First-principles data

1. Ba2RuF8 (space group No. 12): r²SCAN and HSE06 strongest IR peak position 623 cm-1, band strength A of the most intense IR absorption 666 km/mol, IR intensity summed over all modes 2963 km/mol, ω<sub>LO</sub>,max 687 cm-1